First-principles data

We ran HSE06 hybrid DFT on an Al dopant on a Fe site (site 1 of 2) in Cs7Fe4F15 (space group P2_1/c, monoclinic) (1 out of 8) (remark: doubtful) and found that its calculated width of the largest electronic gap close to E_F is 1.949 eV.
When a Te dopant on a S site (site 1 of 4) in K4PdP2S8 (space group P-1, triclinic) (12.5% Te doping) is calculated with HSE06 hybrid DFT, the calculated width of the largest electronic gap close to E_F is 2.490 eV and the calculated gap between the highest occupied and lowest unoccupied levels is 2.490 eV.